Relaxed structures from a DFT study of these cases:
- Ca on Ga's site with added H near the interface of Al2O3 on GaN(0001)
- Ca on Ga's site near the interface of Al2O3 on GaN(0001)

They can include metastable forms and reference structures, such as a clean host or a free molecule. Learned potentials proposed many of the starting structures, and made any amorphous part.

A periodic cell (Al52CaGa74H5N75O79, charge +2), relaxed in r2SCAN:
286
Lattice="11.4785 0 0 -0.4415 11.47 0 -0.3313 -0.3754 23.6772" pbc="T T T"
N 7.87 5.493 0.036
N 0.799 10.086 0.03
N 8.75 2.454 0.114
N 2.537 3.998 0.058
N 10.962 4.777 0.121
N 6.965 8.55 0.143
N 6.545 0.172 0.22
N 0.34 1.684 0.182
N 4.754 6.263 0.161
N 1.689 7.059 0.242
N 3.91 9.366 0.182
N 10.051 7.83 0.292
N 9.16 10.888 0.278
Ga 5.165 1.48 0.659
Ga 2.16 2.192 0.686
Ga 7.365 3.735 0.67
Ga 4.316 4.469 0.74
Ga 2.549 10.628 0.731
Ga 8.303 0.729 0.844
Ga 10.483 3.003 0.768
Ga 1.234 5.236 0.779
Ga 9.584 5.997 0.791
Ga 6.561 6.747 0.763
Ga 3.489 7.572 0.8
Ga 0.349 8.357 0.824
Ga 5.675 9.829 0.814
Ga 10.97 11.335 0.788
Ga 8.684 9.085 0.871
N 5.185 1.446 2.648
N 2.109 2.204 2.657
N 10.502 2.972 2.72
N 7.392 3.73 2.667
N 4.304 4.493 2.703
N 1.228 5.257 2.723
N 9.607 6.008 2.738
N 6.529 6.79 2.724
N 3.443 7.566 2.736
N 2.539 10.626 2.696
N 10.953 11.376 2.733
N 8.286 0.693 2.772
N 0.354 8.329 2.766
N 8.715 9.097 2.793
N 5.649 9.86 2.751
Ga 3.431 0.942 3.319
Ga 0.353 1.698 3.346
Ga 5.635 3.218 3.315
Ga 2.547 3.975 3.341
Ga 7.834 5.499 3.343
Ga 4.763 6.276 3.341
Ga 1.687 7.033 3.344
Ga 10.039 7.799 3.341
Ga 3.87 9.361 3.348
Ga 6.504 0.189 3.351
Ga 8.722 2.486 3.353
Ga 10.942 4.751 3.365
Ga 6.951 8.573 3.39
Ga 0.797 10.12 3.385
Ga 9.177 10.887 3.384
N 6.505 0.19 5.308
N 3.415 0.948 5.276
N 0.34 1.696 5.311
N 8.726 2.477 5.315
N 5.629 3.234 5.28
N 2.531 3.989 5.309
N 10.934 4.76 5.328
N 7.831 5.52 5.301
N 4.751 6.299 5.303
N 1.683 7.02 5.302
N 10.027 7.797 5.297
N 6.957 8.594 5.34
N 3.867 9.358 5.3
N 0.776 10.091 5.345
N 9.175 10.884 5.338
Ga 0.332 8.262 5.805
Ga 8.275 0.688 5.937
Ga 5.172 1.458 5.923
Ga 2.101 2.205 5.945
Ga 10.494 2.972 5.943
Ga 7.389 3.743 5.927
Ga 4.305 4.51 5.904
Ga 9.588 6.021 5.936
Ga 6.519 6.803 5.933
Ga 3.433 7.583 5.923
Ga 8.734 9.097 5.944
Ga 5.626 9.878 5.94
Ga 11.382 -0.081 5.993
Ga 1.217 5.258 5.959
Ga 2.551 10.638 5.957
H 0.086 9.238 7.645
N 0.239 8.248 7.844
N 11.348 -0.054 7.938
N 8.258 0.695 7.903
N 5.179 1.502 7.881
N 2.086 2.233 7.926
N 10.486 3.001 7.914
N 7.389 3.759 7.885
N 4.29 4.545 7.858
N 9.564 6.025 7.901
N 6.519 6.832 7.891
N 3.407 7.619 7.897
N 8.756 9.103 7.917
N 5.654 9.896 7.906
N 2.664 10.697 7.856
N 1.192 5.316 7.952
Ga 6.485 0.232 8.527
Ga 3.445 0.969 8.533
Ga 0.309 1.715 8.53
Ga 8.709 2.476 8.506
Ga 5.615 3.272 8.481
Ga 2.551 4.015 8.517
Ga 10.879 4.781 8.55
Ga 7.806 5.531 8.536
Ga 4.746 6.327 8.472
Ga 6.973 8.629 8.499
Ga 3.886 9.414 8.506
Ga 9.161 10.912 8.521
Ga 1.684 7.087 8.554
Ga 9.973 7.76 8.586
Ca 0.953 10.242 9.156
N 5.587 3.274 10.415
N 4.743 6.356 10.404
N 6.974 8.684 10.445
N 6.421 0.271 10.494
N 3.321 0.91 10.547
N 8.699 2.475 10.453
N 2.57 4.021 10.486
N 10.847 4.793 10.534
N 7.783 5.544 10.509
N 3.765 9.419 10.504
N 9.146 10.9 10.515
N 0.311 1.724 10.573
N 1.639 7.113 10.569
N 10.049 7.775 10.555
Ga 7.345 3.735 11.039
Ga 1.193 5.247 10.999
Ga 6.486 6.881 11.046
Ga 5.615 9.933 11.036
Ga 10.412 3.007 11.111
Ga 4.351 4.585 11.06
Ga 3.464 7.611 11.108
Ga 8.749 9.121 11.127
Ga 8.189 0.719 11.156
Ga 5.095 1.557 11.163
Ga 2.101 2.265 11.181
Ga 11.175 0.078 11.268
Ga 9.489 6.016 11.279
Ga 0.245 8.13 11.464
N 0.68 10.096 11.504
Ga 2.649 10.68 11.463
H 8.308 0.614 12.685
O 1.065 5.016 12.827
O 6.617 7.364 12.814
O 0.073 10.659 12.801
O 4.736 1.966 12.94
O 7.285 3.357 12.857
O 4.762 4.773 12.901
O 3.895 7.512 12.902
O 5.407 9.955 12.869
O 1.828 2.448 13.012
O 10.357 2.983 13.043
O 9.162 8.937 12.952
O 9.059 6.12 13.154
O 0.215 7.777 13.315
O 2.694 10.847 13.291
Al 5.588 3.312 13.75
Al 8.158 7.646 13.66
Al 0.476 3.548 13.772
Al 5.355 8.324 13.816
Al 8.688 2.887 13.877
Al 4.049 6.05 13.915
Al 0.856 6.286 14.027
Al 4.335 10.815 13.996
Al 10.556 9 14.283
Al 2.853 2.412 14.494
Al 1.267 11.163 14.461
O 8.607 1.298 14.716
O 2.47 6.134 14.762
O 7.014 8.579 14.844
O 0.336 0.739 14.946
O -0.294 5.155 14.851
O 5.48 0.523 15.039
O 4.12 3.591 15.014
Al 9.344 5.692 14.951
O 5.126 6.82 15.046
O 4.39 9.38 15.019
O 6.644 2.973 15.22
O 8.961 3.98 15.18
O 9.669 7.592 15.154
O 0.682 9.62 15.242
O 9.449 10.223 15.204
Al 10.104 0.496 15.334
O 2.948 0.815 15.349
O 1.348 3.109 15.312
Al 7 1.181 15.609
O 7.556 5.923 15.667
Al 7.962 9.62 15.957
Al 6.519 7.288 16.147
Al 7.456 4.2 16.302
Al 2.463 6.502 16.497
O 7.237 11.079 16.533
Al 4.461 0.87 16.565
Al 0.647 1.976 16.593
O 10.349 1.489 16.748
Al 4.336 3.962 16.749
Al -0.122 5.082 16.659
Al 4.113 9.152 16.706
O 0.75 6.585 16.764
O 2.623 8.224 16.792
Al 0.97 9.008 16.906
O 9.752 5.796 16.968
Al 9.601 7.575 17.105
O 7.961 8.255 17.094
O 6.153 1.44 17.227
O 3.826 2.391 17.368
O 5.924 4.527 17.372
O 3.21 5.213 17.421
O 5.341 8.012 17.362
O 10.746 8.889 17.44
O 0.079 3.568 17.502
O 3.986 10.753 17.467
O 8.515 3.794 17.771
O 1.456 1.273 17.994
Al 9.575 2.431 18
Al 7.152 0.347 18.078
O 1.549 9.803 18.46
O 8.53 1.15 18.711
Al 9.076 5.316 18.713
O 9.691 7.188 19.003
Al 3.442 2.349 19.103
Al 5.08 7.659 19.086
Al 10.28 9.311 19.135
Al 1.54 -0.042 19.156
Al 5.924 4.646 19.209
O 5.913 10.779 19.249
O 8.683 10.108 19.342
O -0.622 11.006 19.325
Al 0.339 3.453 19.378
O 2.176 3.639 19.369
O 10.736 4.947 19.43
Al 2.924 5.317 19.378
O 4.652 5.99 19.42
O 1.661 6.629 19.415
O 3.748 8.798 19.402
Al 4.099 10.64 19.374
O 10.585 2.184 19.464
O 3.393 0.592 19.574
Al 9.879 0.495 19.682
O 4.903 3.262 19.71
O 7.558 5.199 19.71
Al 1.943 8.431 19.658
Al -0.2 6.652 19.834
O 6.513 8.08 19.939
Al 7.121 9.675 19.87
O 0.111 8.478 20.081
O 1.594 -0.299 21.119
O 0.542 3.61 21.298
O 3.046 5.14 21.292
O 3.979 10.611 21.311
O 9.338 0.627 21.406
O 6.754 2.057 21.358
O 3.42 2.278 21.495
O 5.824 4.779 21.543
O 2.043 8.631 21.468
Al 5.286 2.939 21.593
O 8.974 3.847 21.575
O 10.781 6.3 21.559
O 7.247 9.755 21.635
Al 3.162 0.445 21.67
Al 7.619 5.131 21.665
O 8.031 6.918 21.727
O 4.832 7.639 21.727
O 10.03 9.258 21.731
Al 2.243 3.636 21.847
Al 0.481 9.59 21.763
Al 8.366 2.125 21.907
Al 10.617 4.501 21.922
Al 6.638 8.063 21.889
Al 4.484 5.893 21.979
Al 3.667 8.996 22.01
Al 9.636 7.522 22.145
Al 8.77 10.475 22.139
H -0.018 1.288 22.838
H 6.255 -0.23 22.876
H 1.354 6.716 22.899
N 3.098 0.513 23.635
N 5.267 2.865 23.642

A periodic cell (Al52CaGa74H5N75O79, charge +2), relaxed in r2SCAN:
286
Lattice="11.4785 0 0 -0.4415 11.47 0 -0.3313 -0.3754 23.6772" pbc="T T T"
N 7.865 5.506 0.042
N 0.791 10.098 0.033
N 8.741 2.467 0.112
N 2.53 4.013 0.064
N 10.956 4.793 0.126
N 6.956 8.559 0.149
N 6.534 0.18 0.22
N 0.333 1.696 0.184
N 4.745 6.275 0.168
N 1.682 7.072 0.246
N 3.901 9.374 0.19
N 10.046 7.841 0.291
N 9.151 10.896 0.285
Ga 5.157 1.491 0.662
Ga 2.156 2.205 0.683
Ga 7.357 3.748 0.673
Ga 4.309 4.48 0.745
Ga 2.541 10.639 0.736
Ga 8.291 0.742 0.836
Ga 10.473 3.019 0.762
Ga 1.228 5.253 0.791
Ga 9.577 6.014 0.8
Ga 6.552 6.757 0.769
Ga 3.477 7.582 0.815
Ga 0.342 8.367 0.827
Ga 5.666 9.838 0.821
Ga 10.963 11.346 0.79
Ga 8.678 9.087 0.874
N 5.175 1.458 2.652
N 2.108 2.221 2.652
N 10.488 2.994 2.711
N 7.384 3.744 2.67
N 4.3 4.505 2.707
N 1.222 5.279 2.734
N 9.602 6.03 2.748
N 6.519 6.799 2.729
N 2.531 10.637 2.702
N 10.942 11.392 2.739
N 8.268 0.71 2.764
N 3.428 7.577 2.751
N 0.347 8.345 2.763
N 8.709 9.098 2.796
N 5.639 9.869 2.759
Ga 3.422 0.952 3.322
Ga 0.349 1.73 3.315
Ga 8.714 2.501 3.349
Ga 5.629 3.229 3.32
Ga 2.542 3.993 3.342
Ga 7.83 5.514 3.349
Ga 4.752 6.288 3.349
Ga 6.49 0.2 3.353
Ga 10.934 4.771 3.368
Ga 1.666 7.059 3.384
Ga 10.05 7.817 3.373
Ga 6.942 8.579 3.393
Ga 3.859 9.37 3.36
Ga 0.789 10.123 3.389
Ga 9.15 10.894 3.351
N 6.492 0.197 5.312
N 3.408 0.956 5.282
N 0.335 1.746 5.28
N 8.721 2.486 5.314
N 5.626 3.238 5.286
N 2.529 4.002 5.308
N 10.927 4.777 5.329
N 7.831 5.531 5.307
N 4.743 6.308 5.311
N 1.651 7.06 5.334
N 10.044 7.822 5.322
N 6.948 8.599 5.343
N 3.85 9.37 5.316
N 0.752 10.135 5.348
N 9.132 10.89 5.31
Ga 11.327 -0.027 5.817
Ga 8.257 0.702 5.929
Ga 5.163 1.464 5.933
Ga 2.102 2.221 5.94
Ga 10.484 3 5.94
Ga 7.386 3.754 5.931
Ga 4.302 4.518 5.909
Ga 9.591 6.045 5.947
Ga 6.513 6.806 5.937
Ga 3.413 7.584 5.938
Ga 8.729 9.091 5.94
Ga 5.617 9.882 5.94
Ga 1.212 5.276 5.961
Ga 0.322 8.332 5.991
Ga 2.532 10.65 5.967
H 0.301 11.004 7.694
N 11.349 0.034 7.858
N 8.296 0.674 7.899
N 5.174 1.475 7.893
N 2.11 2.212 7.922
N 10.486 2.99 7.914
N 7.394 3.744 7.889
N 4.305 4.534 7.863
N 9.563 6.014 7.908
N 6.523 6.825 7.895
N 3.402 7.593 7.913
N 0.299 8.195 7.905
N 8.767 9.08 7.909
N 5.648 9.889 7.907
N 2.581 10.671 7.885
N 1.207 5.224 7.95
Ga 6.5 0.221 8.528
Ga 8.715 2.468 8.511
Ga 5.62 3.253 8.485
Ga 2.579 3.987 8.526
Ga 7.813 5.526 8.539
Ga 4.749 6.32 8.478
Ga 1.647 7.006 8.523
Ga 6.979 8.616 8.499
Ga 3.877 9.399 8.493
Ga 9.161 10.855 8.509
Ga 3.43 0.927 8.562
Ga 0.35 1.786 8.558
Ga 10.88 4.777 8.551
Ga 10.056 7.758 8.565
Ca 1.002 9.811 9.219
N 5.601 3.271 10.417
N 4.752 6.353 10.411
N 6.983 8.685 10.444
N 6.447 0.262 10.492
N 8.711 2.465 10.457
N 2.585 4.016 10.497
N 10.855 4.786 10.539
N 7.788 5.538 10.513
N 3.753 9.418 10.497
N 9.188 10.886 10.478
N 3.348 0.921 10.566
N 0.331 1.734 10.571
N 1.642 7.107 10.588
N 10.059 7.767 10.564
Ga 7.357 3.729 11.042
Ga 1.203 5.242 11.009
Ga 6.494 6.88 11.05
Ga 5.614 9.928 11.032
Ga 8.221 0.701 11.149
Ga 10.419 3.005 11.122
Ga 4.366 4.583 11.066
Ga 3.464 7.604 11.109
Ga 8.766 9.111 11.121
Ga 11.228 0.057 11.216
Ga 5.123 1.553 11.165
Ga 2.125 2.267 11.203
Ga 9.492 6.013 11.277
Ga 0.238 8.089 11.511
N 0.687 10.082 11.522
Ga 2.649 10.696 11.46
H 8.372 0.557 12.671
O 1.065 5.013 12.84
O 6.621 7.372 12.815
O 0.076 10.664 12.803
O 4.771 1.947 12.94
O 7.294 3.349 12.859
O 4.77 4.767 12.91
O 3.901 7.512 12.903
O 5.402 9.959 12.864
O 1.832 2.447 13.03
O 9.17 8.944 12.954
O 10.358 2.98 13.05
O 9.059 6.124 13.157
O 2.692 10.857 13.292
O 0.218 7.773 13.354
Al 8.162 7.654 13.662
Al 5.591 3.304 13.754
Al 0.47 3.55 13.783
Al 5.354 8.33 13.816
Al 8.69 2.888 13.884
Al 4.056 6.051 13.916
Al 4.333 10.824 13.994
Al 0.86 6.276 14.052
Al 10.553 9.005 14.298
Al 2.836 2.419 14.526
Al 1.262 11.173 14.458
O 8.6 1.296 14.712
O 2.481 6.128 14.769
O 7.014 8.586 14.846
O -0.303 5.146 14.854
O 0.329 0.747 14.95
O 4.119 3.583 15.021
Al 9.338 5.694 14.954
O 5.129 6.825 15.048
O 4.386 9.386 15.017
O 5.475 0.522 15.051
O 6.644 2.975 15.226
O 8.959 3.981 15.188
O 9.662 7.595 15.159
O 0.679 9.635 15.249
O 9.445 10.224 15.214
Al 10.097 0.498 15.334
O 1.335 3.116 15.33
O 2.94 0.818 15.36
Al 6.996 1.183 15.615
O 7.554 5.924 15.673
Al 7.956 9.625 15.965
Al 6.518 7.292 16.149
Al 7.454 4.203 16.31
Al 2.463 6.502 16.503
O 7.234 11.085 16.541
Al 4.457 0.872 16.572
Al 0.633 1.97 16.601
Al -0.131 5.072 16.663
Al 4.108 9.156 16.704
O 10.337 1.482 16.754
Al 4.335 3.963 16.756
O 0.75 6.566 16.755
O 2.614 8.229 16.795
Al 0.972 9.033 16.912
O 9.749 5.8 16.974
Al 9.599 7.578 17.108
O 7.958 8.258 17.099
O 6.148 1.445 17.233
O 3.82 2.393 17.375
O 5.922 4.53 17.378
O 3.212 5.216 17.427
O 5.337 8.017 17.363
O 10.75 8.888 17.444
O 0.051 3.558 17.512
O 3.98 10.754 17.471
O 8.511 3.798 17.779
O 1.448 1.275 18
Al 9.579 2.439 18.007
Al 7.149 0.356 18.086
O 1.548 9.814 18.468
O 8.526 1.16 18.719
Al 9.071 5.321 18.718
O 9.688 7.197 19.007
Al 3.435 2.357 19.11
Al 5.075 7.666 19.088
Al 10.273 9.313 19.138
Al 1.532 -0.035 19.166
Al 5.919 4.655 19.214
O 8.676 10.113 19.342
O 5.907 10.787 19.255
O -0.629 11.008 19.329
Al 0.331 3.458 19.389
O 2.167 3.646 19.37
O 10.731 4.954 19.435
Al 2.921 5.323 19.381
O 4.648 5.999 19.424
O 1.657 6.636 19.415
O 3.743 8.803 19.407
Al 4.093 10.646 19.377
O 10.582 2.186 19.477
O 3.389 0.6 19.581
Al 9.872 0.498 19.687
O 4.894 3.274 19.715
O 7.552 5.208 19.715
Al 1.938 8.437 19.664
Al -0.203 6.659 19.836
O 6.506 8.088 19.943
Al 7.115 9.682 19.874
O 0.107 8.485 20.085
O 1.587 -0.289 21.122
O 0.535 3.621 21.306
O 3.04 5.149 21.295
O 3.972 10.617 21.316
O 9.329 0.633 21.41
O 6.745 2.069 21.358
O 3.411 2.289 21.499
O 5.817 4.79 21.549
O 2.037 8.64 21.473
Al 5.279 2.951 21.598
O 8.969 3.859 21.579
O 10.776 6.311 21.561
O 7.24 9.763 21.64
Al 3.157 0.453 21.672
Al 7.613 5.141 21.671
O 8.024 6.928 21.73
O 4.825 7.648 21.733
O 10.023 9.268 21.732
Al 0.474 9.599 21.767
Al 8.359 2.135 21.905
Al 2.236 3.648 21.854
Al 10.611 4.514 21.928
Al 6.63 8.072 21.894
Al 4.476 5.904 21.986
Al 3.66 9.004 22.018
Al 9.63 7.531 22.145
Al 8.762 10.482 22.145
H -0.025 1.298 22.84
H 6.238 -0.225 22.876
H 1.351 6.726 22.903
N 3.091 0.523 23.637
N 5.259 2.876 23.645

A periodic cell (Al52CaGa74H5N75O79, charge +2), relaxed in r2SCAN:
286
Lattice="11.4785 0 0 -0.4415 11.47 0 -0.3313 -0.3754 23.6772" pbc="T T T"
N 7.877 5.496 0.037
N 0.802 10.092 0.032
N 8.753 2.459 0.11
N 2.538 4.001 0.057
N 10.964 4.783 0.122
N 6.547 0.171 0.224
N 0.342 1.688 0.178
N 4.754 6.267 0.168
N 1.694 7.064 0.246
N 6.968 8.554 0.15
N 3.911 9.368 0.194
N 10.056 7.833 0.286
N 9.164 10.889 0.276
Ga 5.167 1.483 0.653
Ga 2.16 2.196 0.683
Ga 7.369 3.738 0.668
Ga 4.316 4.468 0.736
Ga 2.549 10.63 0.741
Ga 8.31 0.733 0.835
Ga 10.486 3.009 0.765
Ga 1.236 5.241 0.782
Ga 9.59 6.005 0.797
Ga 6.566 6.746 0.758
Ga 3.488 7.575 0.816
Ga 0.35 8.361 0.821
Ga 5.676 9.829 0.823
Ga 10.972 11.341 0.788
Ga 8.695 9.085 0.87
N 5.186 1.451 2.64
N 2.111 2.21 2.652
N 10.505 2.979 2.714
N 7.397 3.733 2.664
N 4.307 4.488 2.696
N 1.231 5.263 2.724
N 9.616 6.02 2.744
N 6.537 6.785 2.715
N 2.544 10.624 2.715
N 10.955 11.383 2.731
N 8.292 0.7 2.761
N 3.442 7.567 2.76
N 0.356 8.338 2.755
N 8.731 9.097 2.789
N 5.652 9.858 2.769
Ga 6.511 0.205 3.329
Ga 3.433 0.952 3.31
Ga 0.355 1.705 3.343
Ga 8.729 2.492 3.349
Ga 5.642 3.22 3.313
Ga 2.548 3.98 3.341
Ga 7.847 5.501 3.344
Ga 4.774 6.265 3.324
Ga 10.945 4.757 3.368
Ga 1.663 7.043 3.361
Ga 10.062 7.808 3.371
Ga 6.973 8.561 3.369
Ga 3.872 9.36 3.364
Ga 0.786 10.117 3.393
Ga 9.179 10.89 3.379
N 6.516 0.213 5.282
N 3.419 0.964 5.269
N 0.342 1.713 5.302
N 8.733 2.484 5.31
N 5.639 3.227 5.278
N 2.536 3.993 5.308
N 10.936 4.764 5.326
N 7.845 5.521 5.3
N 4.773 6.272 5.283
N 1.645 7.034 5.306
N 10.06 7.812 5.319
N 6.992 8.572 5.315
N 0.761 10.113 5.343
N 9.165 10.888 5.328
N 3.878 9.349 5.372
Ga 5.719 9.894 5.848
Ga 8.285 0.703 5.932
Ga 5.175 1.459 5.926
Ga 2.096 2.215 5.949
Ga 10.497 2.983 5.947
Ga 7.398 3.746 5.928
Ga 4.312 4.492 5.906
Ga 9.604 6.036 5.946
Ga 6.532 6.794 5.929
Ga 3.411 7.495 5.852
Ga 2.504 10.681 5.915
Ga 11.364 -0.06 5.987
Ga 1.213 5.26 5.968
Ga 0.335 8.316 5.989
Ga 8.762 9.094 5.95
N 5.722 9.892 7.841
N 11.281 0.029 7.905
N 8.235 0.702 7.895
N 5.163 1.481 7.885
N 2.095 2.197 7.929
N 10.477 3.016 7.915
N 7.388 3.755 7.885
N 4.301 4.521 7.859
N 9.564 6.027 7.905
N 6.524 6.824 7.886
N 3.409 7.531 7.852
N 0.308 8.189 7.9
N 8.771 9.098 7.918
Ga 3.941 9.334 7.88
N 2.663 10.668 7.859
N 1.215 5.239 7.955
Ga 6.478 0.227 8.522
Ga 0.303 1.737 8.536
Ga 8.711 2.476 8.504
Ga 5.623 3.253 8.483
Ga 2.566 3.977 8.522
Ga 10.883 4.787 8.548
Ga 7.821 5.528 8.536
Ga 4.763 6.297 8.474
Ga 1.643 7.036 8.543
Ga 7.004 8.607 8.498
Ga 9.139 10.917 8.503
Ga 3.435 0.936 8.561
Ga 10.058 7.772 8.56
Ca 0.773 10.102 8.933
H 3.466 9.649 9.789
N 5.593 3.265 10.417
N 4.743 6.352 10.406
N 6.969 8.683 10.443
N 6.42 0.259 10.484
N 8.698 2.471 10.454
N 2.579 4.01 10.494
N 10.846 4.793 10.538
N 7.782 5.542 10.51
N 9.141 10.898 10.498
N 3.325 0.911 10.569
N 0.312 1.738 10.578
N 1.649 7.085 10.586
N 10.053 7.773 10.555
N 3.739 9.436 10.745
Ga 7.349 3.734 11.043
Ga 1.193 5.231 11.003
Ga 6.488 6.877 11.05
Ga 8.196 0.714 11.149
Ga 10.409 3.01 11.115
Ga 4.356 4.574 11.064
Ga 3.442 7.555 11.144
Ga 8.761 9.116 11.117
Ga 5.649 9.943 11.072
Ga 11.184 0.071 11.223
Ga 5.103 1.549 11.168
Ga 2.098 2.269 11.195
Ga 9.491 6.022 11.275
Ga 0.251 8.118 11.453
N 0.66 10.09 11.473
Ga 2.539 10.746 11.535
H 8.282 0.596 12.679
O 1.064 5.007 12.835
O 6.608 7.362 12.816
O 0.036 10.652 12.784
O 4.766 1.944 12.944
O 7.287 3.36 12.863
O 4.76 4.761 12.907
O 3.895 7.49 12.924
O 5.417 9.951 12.896
O 1.83 2.445 13.032
O 10.351 2.983 13.049
O 9.147 8.938 12.95
O 9.052 6.12 13.155
O 0.216 7.781 13.314
O 2.669 10.865 13.348
Al 8.152 7.645 13.66
Al 5.588 3.303 13.752
Al 0.465 3.549 13.778
Al 5.35 8.311 13.832
Al 8.686 2.888 13.881
Al 4.046 6.027 13.939
Al 0.851 6.286 14.025
Al 4.331 10.809 14.011
Al 10.548 9.005 14.27
Al 2.828 2.426 14.533
Al 1.253 11.178 14.505
O 8.593 1.298 14.716
O 2.46 6.129 14.775
O -0.303 5.164 14.853
O 7.007 8.571 14.852
O 0.318 0.749 14.955
O 4.109 3.598 15.023
Al 9.338 5.694 14.951
O 4.38 9.37 15.029
O 5.46 0.52 15.059
O 5.124 6.806 15.062
O 6.634 2.973 15.229
O 8.958 3.979 15.187
O 9.666 7.595 15.154
O 9.44 10.223 15.203
Al 10.085 0.496 15.339
O 1.323 3.122 15.329
O 0.671 9.628 15.253
O 2.922 0.838 15.394
Al 6.987 1.181 15.615
O 7.553 5.921 15.67
Al 7.956 9.617 15.96
Al 6.518 7.283 16.158
Al 7.455 4.201 16.308
Al 2.45 6.499 16.51
O 7.231 11.078 16.536
Al 4.45 0.874 16.584
Al 0.628 1.973 16.604
Al -0.133 5.074 16.662
Al 4.105 9.148 16.716
O 10.332 1.482 16.757
Al 4.336 3.966 16.761
O 0.742 6.57 16.792
O 2.611 8.223 16.8
Al 0.964 9.019 16.916
O 9.744 5.797 16.973
Al 9.602 7.577 17.105
O 7.96 8.253 17.1
O 6.147 1.44 17.236
O 3.825 2.399 17.387
O 5.924 4.532 17.38
O 3.21 5.216 17.431
O 5.338 8.012 17.369
O 10.743 8.892 17.447
O 0.056 3.561 17.511
O 3.979 10.751 17.475
O 8.509 3.796 17.78
O 1.441 1.275 18.004
Al 9.57 2.434 18.01
Al 7.149 0.347 18.083
O 1.548 9.809 18.468
O 8.524 1.152 18.72
Al 9.075 5.32 18.717
O 9.693 7.194 19.008
Al 3.445 2.355 19.123
Al 5.078 7.661 19.093
Al 10.274 9.306 19.143
Al 1.533 -0.039 19.164
Al 5.926 4.653 19.216
O 8.678 10.108 19.344
O 5.909 10.78 19.254
O -0.627 11.002 19.334
Al 0.334 3.451 19.385
O 2.173 3.642 19.377
O 10.734 4.949 19.434
Al 2.924 5.32 19.384
O 4.652 5.994 19.43
O 1.664 6.632 19.424
O 3.746 8.799 19.407
Al 4.095 10.641 19.379
O 10.579 2.183 19.474
O 3.391 0.595 19.578
Al 9.875 0.493 19.685
O 4.906 3.27 19.721
O 7.558 5.206 19.716
Al 1.942 8.433 19.664
Al -0.197 6.653 19.834
O 6.511 8.082 19.945
Al 7.117 9.677 19.875
O 0.113 8.479 20.085
O 1.592 -0.294 21.123
O 0.539 3.61 21.303
O 3.046 5.142 21.298
O 3.977 10.613 21.318
O 9.336 0.628 21.408
O 6.756 2.061 21.358
O 3.418 2.28 21.493
O 2.044 8.635 21.475
Al 5.291 2.946 21.597
O 8.976 3.852 21.575
O 5.826 4.786 21.551
O 10.784 6.303 21.559
O 7.244 9.758 21.64
Al 3.161 0.446 21.672
Al 7.622 5.136 21.668
O 8.031 6.923 21.73
O 4.831 7.644 21.736
O 10.03 9.261 21.729
Al 2.241 3.638 21.847
Al 0.481 9.593 21.766
Al 8.369 2.129 21.904
Al 10.617 4.506 21.924
Al 6.638 8.067 21.894
Al 4.483 5.898 21.984
Al 3.666 8.999 22.02
Al 9.638 7.524 22.141
Al 8.77 10.476 22.138
H -0.017 1.292 22.834
H 6.255 -0.241 22.88
H 1.367 6.72 22.903
N 3.098 0.514 23.639
N 5.27 2.868 23.638
